Within PBE0-D3(BJ)//ωB97X-D3(BJ), the VCl₃ + I⁺ + 2e⁻ channel in the electron ionization of gas-phase VCl₃I (remark: not checked against measurements; includes a large, rough spin-orbit shift) is found to have a 0 K thermochemical threshold energy of 12.08 eV.

rutile TiO2 with 1 Y for Ti and 1 Sb for Ti in 8 formula units (lowest arrangement found, stress-free, space group C2/m) was studied in HSE06 on r²SCAN+rVV10 geometries (remark: not checked against measurements), where its calculated energy band gap equals 3.8 eV.

gaseous CF4 (name: carbon tetrafluoride) was studied in CCSD(T)//ωB97X-D3(BJ), where its vertical IE equals 16.35 eV.

Within transition-state theory on optB88-vdW//r²SCAN+rVV10 (no better than guessing on published processes), the initial uptake of tetrakis(dimethylamido)titanium with no inhibitor on bare Cu(111) versus amorphous SiO2 with 4.1 OH per nm² (precursor at 10 Pa) (remark: r2SCAN+rVV10 missed its lab check on sticking probabilities; first steps on ideal surfaces, not a film's selectivity; one patch of a glass that a learned potential made; the slab has a lower form; this approach missed its lab check on selectivity; uptake on Cu(111) may be too high; uptake on SiO2 may be too high) is found to have a lg of the substrate-to-substrate uptake rate ratio, Cu(111) divided by SiO₂, T = 150 °C of -4.4, a lg of the substrate-to-substrate uptake rate ratio, Cu(111) divided by SiO₂, T = 250 °C of -5.1 and a lg of the substrate-to-substrate uptake rate ratio, Cu(111) divided by SiO₂, T = 350 °C of -5.6.

pyrrole adsorbed on Mo(110), with half a layer of O in threefold hollows (2×1) (coverage 0.89 per nm², intact) was studied in r²SCAN+rVV10 (remark: not checked against measurements), where its adsorption energy (negative if bound) equals -1.05 eV.

the Rh⁻ + F channel of DEA to gaseous RhF was studied in B2GP-PLYP-D3(BJ)//ωB97X-D3(BJ) (remark: not checked against measurements; an atom's spin-orbit lowering may be too small), where its 0 K thermochemical threshold energy equals 2.93 eV.

Within r²SCAN+rVV10, the etch step (*O)2Si(OH)2 + HF(g) + HF(g) → (*O)SiF(OH)2 + *OH + HF(g) (HF breaking the Si-O back bond, with a second HF as the proton's relay) on hydroxylated low-quartz SiO₂(0001) with 9.7 geminal Si-OH per nm² (1.44 nm² surface cell) is found to have a ZPE correction to the co-adsorption energy of the two molecules in the pre-reaction state of 0.17 eV and a ZPE(separated products) − ZPE(separated reactants) of 0.08 eV.

Within DD-PBE0, interstitial hydrogen in amorphous InGaZnO₄ quenched at 3 K/ps (mean across samples) (remark: a learned potential made the glass; the activation energy is too high, to judge by measurements) is found to have a percolation threshold energy for long-range hopping above the most stable site, charge state +1 of 1.32 eV.

Within DFT-HSE06, interstitial H in monoclinic HfO2 (space group P21/c) (charge 0, spin 1/2, about C1 symmetry, nucleus: O with 3 Hf at 2.05 to 2.14 Å and 1 H at 2.18 Å, 2.18 Å from the atom with the most spin) (remark: this charge is never the stable one) is found to have a local p-channel spin population (PAW-sphere projection) of 0.022 electrons.

A platinum-on-silicon substitution (Pt_Si) in Nb1 Si2 (space group P6₂22, no. 180) was studied in PBEsol + defect scattering theory (remark: not checked against measurements), where its direction-averaged residual resistivity per atomic percent in the dilute limit equals 63.0 μΩ cm per at.%.

The reaction MoCl5 → MoCl4* + Cl* at a full inhibitor layer of butylamine (bound by BuNH2 → C4H10N* + ½ H2; 5.6 per nm²) on bare TiN(100) (1.78 nm² cell) was studied in optB88-vdW//r²SCAN+rVV10 (remark: not checked against measurements; a product has no bond to the surface, and might desorb), where its energy change of reaction from isolated reactants to adsorbed products equals -1.68 eV.

a 3-atom iridium cluster adsorbed on the (2×1)-reconstructed Si(100) surface passivated by one NH₂ and one H per dimer, with all NH₂ aligned on one side of the row (lowest-energy isomer located, incl. any surface reaction) was studied in r²SCAN+rVV10 (remark: this method missed its lab check; an atom lies within the surface; may include a change of the surface itself; it reacts with the surface, and a lower structure may well be missing), where its average adatom–adatom binding energy per atom of the cluster, isolated-adatom reference (positive = attractive) equals 0.39 eV.

Within RPBE//rev-vdW-DF2, the reaction SiHCH3* → SiCH3* + H* on Ni/Si-terminated NiSi(111) (remark: not checked against measurements) is found to have a ΔE_rxn (species adsorbed separately) of -0.86 eV.

gaseous SnMe2I (name: iododimethyltin) was studied in ωB97M-V without VV10//ωB97X-D3(BJ) (remark: not checked against measurements), where its electronic contribution to the mean static polarizability equals 16.2 Å³.

An In atom (bonded to 6 O at 2.13 to 2.38 Å) in amorphous mixed oxide of indium, gallium and zinc in the atomic proportions 3:1:2 (undefected host, quenched structure no. 3) was studied in r²SCAN with semicore states (remark: such values missed their lab check, which had only other elements; a learned potential made the glass), where its QCC C_Q for In-115 equals -96 MHz.

Within PBE0-D3(BJ), the gas-phase reaction GeH3Br → GeH2Br + H is found to have a reactant Ge-H distance to the leaving group of 1.523 angstrom, a summed Wiberg-Mayer bond order to the departing ligand of 0.95, a relaxed force constant of the breaking bond of 275 N/m, a QTAIM charge of the leaving ligand in the reactant of -0.32 e and a De (frozen fragment geometries) of 349 kJ mol⁻¹.

a free-standing (112) film of 8 cation layers cut from tetragonal (P42/nmc) ZrO2 (indexed on a 3.6 × 3.6 × 5.2 Å cell, 1×2 cell, bare) was studied in r²SCAN on r²SCAN+rVV10 geometries (remark: not checked against measurements; it may have no barrier to the lower form; only metastable), where its specific surface energy (mean of both faces) equals 1.7 J/m2, its relative energy ΔE referenced to monoclinic P21/c bulk equals 560.1 meV per cation and its magnitude of the vacuum-level step across the film equals 0.32 eV.

A nickel-on-titanium substitution (Ni_Ti) in Al3 Ti1 (space group I4/mmm, no. 139) (D0₂₂ phase) was studied in PBEsol + defect scattering theory (remark: not checked against measurements), where its direction-averaged residual resistivity per atomic percent in the dilute limit equals 44.5 μΩ cm per at.%.

Within B2GP-PLYP-D3(BJ)//ωB97X-D3(BJ), the gas-phase dissociative electron attachment e⁻ + Sn(OMe)4 → Sn(OMe)3 + OCH3⁻ (remark: not checked against measurements) is found to have a 0 K thermochemical threshold energy of 1.61 eV.

Within ωB97M-V//ωB97X-D3(BJ), gaseous TiH (name: titanium monohydride) is found to have an energy of the relaxed cation relative to the cation at the neutral geometry of -0.03 eV and an anion relaxation energy (E_relaxed − E_neutral geometry) of -0.01 eV.

Hf₀.₅Zr₀.₅O₂:Ti (6.25 cat%) in the monoclinic P21/c phase (in-plane lattice fixed to the polar phase's (001) plane at +2% biaxial strain, most stable orientation of this phase, one Hf₁₅Zr₁₅Ti₂O₆₄ special quasirandom structure) was studied in DFT-r2SCAN (remark: not checked against measurements), where its shortest cell edge in the pseudocubic setting equals 5.126 angstrom, its bpc (apc ≤ bpc ≤ cpc) equals 5.131 angstrom and its longest pseudocubic lattice parameter equals 5.370 angstrom.

F on C's site next to a vacancy of Si in 4H-SiC (space group P63mc) (on the hexagonal site of Si and the quasi-cubic site of C, net spin 1 μB at charge -2 and 0 μB at charge -3, in a metastable form at charge -3) was studied in r²SCAN + one-dimensional multiphonon theory with HSE06 coupling (remark: such values missed their lab check badly, and real capture can be far faster), where its electron capture cross-section σn at 300 K via direct multiphonon emission, defect charge q = -2 before capture equals 2.3e-21 cm².

Within RPBE, a tungsten-on-silicon substitution (W_Si) in Ru1 Si1 (space group Pm3̄m, no. 221) (remark: not checked against measurements) is found to have a formation energy relative to the most stable W site in the extreme Ru-rich limit, where a native defect has zero formation energy of 1.27 eV, a formation energy relative to the most stable W site in the extreme Si-rich limit, where a native defect has zero formation energy of 3.76 eV and a relative formation energy of W (most stable site = 0) at chemical potentials midway between the two limits of 2.51 eV.

one Y atom on free-standing pristine monolayer 1H-MoTe2 was studied in rev-vdW-DF2 on r²SCAN+rVV10 geometries (remark: not checked against measurements; assumes that the spin changes freely), where its Eb for penetration through the sheet, from the most stable site equals 2.22 eV.

A free-standing 4.03 nm thick (111) film of Ag (space group Fm-3m) (17 atomic layers, 300 K, current along [1-21]) was studied in DFT-r2SCAN (remark: not checked against measurements), where its ballistic conductance per unit width at E − EF = -0.2 eV equals 42.9 G₀/nm, its ballistic conductance per unit width at E − EF = -0.1 eV equals 43.2 G₀/nm, its ballistic conductance per unit width at E − EF = +0.1 eV equals 43.8 G₀/nm and its ballistic conductance per unit width at E − EF = +0.2 eV equals 44.1 G₀/nm.

Dimethylbis(methylcyclopentadienyl)hafnium adsorbed on OH- and NH-terminated β-Si₃N₄(0001) (6.0 OH/nm², 6.0 NH/nm²) (10 Pa gas pressure, 1.50 nm² cell) was studied in transition-state theory on ωB97M-V//r²SCAN+rVV10 (remark: not checked against measurements; the slab has a lower form), where its common logarithm of the fraction of sites occupied by the intact molecule at equilibrium at 250 °C, disregarding reactions equals -6.4.

(Ga, Ta) co-doped rutile TiO₂ with 1 Ga and 1 Ta on Ti sites in 16 formula units (lowest arrangement found, stress-free, space group Fmmm, the ideal rutile cell's axes a ≤ b) was studied in DFT (LDA) (remark: the same calculation in PBEsol on the r2SCAN+rVV10 structure missed its lab check), where its high-frequency dielectric constant along a equals 7.06, its ε∞ (E ∥ b) equals 7.06 and its clamped-ion dielectric constant in the c direction equals 8.34.

Within DFT-PBEsol, the Σ3 (112) symmetric tilt grain boundary about the [11̄0] axis in CsCl-type NiAl, with W substituting for Al (solute coverage 1.24 atoms/nm²) (remark: not checked against measurements) is found to have a segregation energy relative to the equivalent site in bulk NiAl (negative if bound), most stable site of -0.13 eV.

Ir3 Si5 (space group P2₁/c, no. 14) was studied in r²SCAN+rVV10//rev-vdW-DF2, where its E_f equals -0.7 eV/atom.

Within ωB97M-V/C-PCM//B3LYP-D4, Si–C bond cleavage by aqueous HF₂⁻ in the low-k organosilicate cluster model SiF₃-CH₃ (4 additional explicit water molecules, 1 M etchant, associative mechanism) (remark: this method missed its lab check) is found to have a ΔG(separated reactants → product complex) at 25 °C of -129.2 kJ mol⁻¹.

Within r²SCAN+rVV10, an O vacancy near an interface of the HfO₂/SiO₂/Si(110) stack (0.5 Å into the amorphous SiO2 from interface 1, the upper (110) face of Si against SiO2, total charge 0, reaction: Si-Si + H2 → Si-H + H-Si) (remark: one path at one site in one model; not checked against measurements) is found to have a forward reaction barrier of 1.17 eV, an activation energy for the reverse reaction, Ea,r of 1.89 eV and a ΔE = E_final − E_initial of -0.71 eV.

Within harmonic transition-state theory on optB88-vdW//rev-vdW-DF2, the conversion of adsorbed Mo(NH₃)(OH) to adsorbed Mo(H₂O)(NH₂) on Mo/N-terminated β-Mo₂N(001) (remark: the same calculation in rev-vdW-DF2 missed its lab check on barriers; only an estimate, as no saddle converged; further bonds break past the saddle) is found to have a log10 k_fwd (s⁻¹) at 200 °C of 1.5, a log10 k_fwd (s⁻¹) at 300 °C of 3.6, a log10 k_fwd (s⁻¹) at 400 °C of 5.1 and a log10(k_rev/s⁻¹) at 300 °C of 6.6.